Calculated properties

Formula & Space group & Case & Method & Remark & Result \\
\hline
amorphous In-Ga-Zn oxide (In:Ga:Zn = 1:3:2) & - & In atom (neighbours O at 2.05, 2.11, 2.19, 2.21, 2.27 and 2.39 Å; nearest metal Ga at 2.99 Å), defect-free, quenched sample 2 & LAK ΔSCF on r2SCAN geometries & not checked against measurements; a learned potential made the glass & In 3d BE shift vs. mean In BE of the defect-free film -0.34 eV \\
WF$_6$/Ir(111), clean surface & - & molecular adsorbate, areal density 0.98 nm⁻² & r2SCAN+rVV10 & this method missed its lab check & E$_{ad}$ (negative values indicate attraction to the surface) -0.45 eV \\
α-cristobalite SiO2(101) with 4.9 single silanols per nm² & - & reaction O-H* + Si(OEt)4 → O-Si(OEt)3* + EtOH (first ligand exchange), 1.63 nm² cell & rev-vdW-DF2//r2SCAN+rVV10 & not checked against measurements & adsorption energy prior to reaction, negative for binding -1.20 eV; reaction energy from separated reactants to separated products -0.82 eV; E$_{rxn}$ at the most stable site found (separated products vs. separated reactants) -0.97 eV; energy of the adsorbed products relative to the separated reactants, before desorption -1.30 eV; desorption energy E$_{des}$ (gaseous product) 0.49 eV \\
gas-phase dissociation SiH3(OtBu) → SiH2(OtBu) + H & - & - & ωB97M-V//ωB97X-D3(BJ) & not checked against measurements & ΔE$_{diss}$(0 K) 3.94 eV \\
aqueous conversion of [Ge(HPO4)(OH)3]⁻ (tetrahedral, singlet, ligand bound by 1 phosphoryl O, protonated at phosphoryl O) to [Ge(H2PO4)(OH)4]⁻ (trigonal bipyramidal, singlet, ligand bound by 1 phosphoryl O, protonated at phosphoryl O ×2) & - & balanced by liquid water; ligand, in any protonation state: phosphate & ωB97M-V/SMD//B3LYP-D4 with 12 explicit outer waters and a learned potential's vibrations & not checked against measurements; unsure by about 10 kJ/mol & standard Gibbs energy change (ΔG°, 25 °C) 16.0 kJ mol⁻¹ \\
Ge (germanium) & Fd$\bar{3}$m & slip by 1/2[1-10] on (111), shuffle set, n = 10×10²⁰ cm⁻³ & LDA on r2SCAN geometries & not checked against measurements & γ$_{us}$ (normal relaxation only) 990 mJ/m² \\
reaction SbCl$_2$I(g) + e⁻ → SbCl$_2$⁺(g) + I⁻(g) + e⁻ & - & - & B2GP-PLYP-D3(BJ)//ωB97X-D3(BJ) & not checked against measurements & 0 K thermochemical threshold energy 7.54 eV \\
dissociation step [SnF(H$_2$O)$_3$]⁺ = [SnF(OH)(H$_2$O)$_2$] + H⁺ (aqueous) & - & - & PBE0-D3(BJ)/SMD//B3LYP-D4 with 12 explicit outer waters & the same calculation in ωB97M-V/SMD missed its lab check; the method's mean absolute error on like measurements is 2.2 log units & pKa value at 25 °C 5.0 \\